DFT results

We ran r2SCAN with HSE06 band edges on Ta on Zn's site in zinc-blende ZnS [F-43m] (in the growth that favours it most, with chemical potentials relative to the elements of -0.25 eV for Ta and -0.12 eV for Zn) (remark: not checked against measurements) and found that its formation energy with Fermi level at valence band top (charge +2) is -0.75 eV, its formation energy with Fermi level at valence band top (charge +1) is 0.49 eV, its formation energy with Fermi level at valence band top (charge 0) is 3.48 eV, its formation energy with Fermi level at valence band top (charge -1) is 6.89 eV, its formation energy with Fermi level at valence band top (charge -2) is 10.62 eV and its formation energy with Fermi level at valence band top (charge -3) is 14.54 eV.
We ran r2SCAN on r2SCAN+rVV10 geometries on an O atom (bonded to C and Si, and to Hf of the surface) of intact adsorbed SiMe3(OMe) on bare monoclinic-phase HfO₂ (1̄11) substrate (0.76 nm⁻² coverage) and found that its Bader charge of O (ground state) is -1.38 e, its Bader charge of O (with the core hole, counting its charge) is -0.81 e and its adsorbate's gain of Bader electrons with the core hole (which overstates the charge transfer) is 0.13.
We ran ωB97M-V/C-PCM//B3LYP-D4 on the Zn-O bond-breaking step in the etching of In, Ga, Zn or Sn oxide (e.g. IGZO or ITO, modeled by the Zn(OH)(H₂O)₂-OIn(OH)₂(H₂O) cluster) by aqueous HF₂⁻ (microsolvated by 3 extra waters, 1 mol/L etchant, metal binds the entering ligand first) (remark: this method missed its lab check; the metal has fewer neighbors than in many solids, so may react far more easily than its film; the metal may hold too few waters; ωB97M-V's barriers on metals are below measured ones; forms with a further bridge, which can be much lower, were left out) and found that its Gibbs energy barrier at 25 °C (largest rise from the reactants or any minimum reached first, even off the path) is 29.4 kJ/mol and its log10 of the Eyring rate per bond in s⁻¹ (25 °C, 1 mol/L of etchant) is 7.6.
When a Zn atom (bonded to 5 O; to 4 O without the defect; 2.84 Å from the defect) at interstitial H (charge -1; as a hydroxyl; nearest metals Zn at 2.3 Å, Zn at 2.3 Å, Zn at 2.5 Å, Zn at 2.6 Å and Zn at 2.8 Å) in amorphous indium gallium zinc oxide with an atomic ratio of In:Ga:Zn = 2:1:3 is calculated with HSE06 on r2SCAN geometries (remark: such values missed their lab check; a learned potential made the glass; metals trap two of the electrons, and in HSE06 such forms are almost never as stable as charge +1; includes a lasting rearrangement of the glass), the quadrupole coupling C_Q of ⁶⁷Zn is -25.4 MHz.